Compound, Symmetry, Theory, Calculated band gap [eV]
TiLaNa2O4, P2/c, r2SCAN meta-GGA, 0.9